Computed values

crystal; functional; remark; transition level ε(0/+) measured from the VBM [eV]; transition level ε(0/+) measured down from the CBM [eV]; (+1/0) charge transition level relative to the vacuum level [eV]; transition level ε(-/0) measured from the VBM [eV]; transition level ε(-/0) measured down from the CBM [eV]; (0/-1) charge transition level relative to the vacuum level [eV]
OH on Sb's site in free-standing monolayer antimonene (buckled honeycomb); r2SCAN+rVV10; such values missed their lab check; -0.28; 1.78; -5.35; 1.27; 0.23; -3.80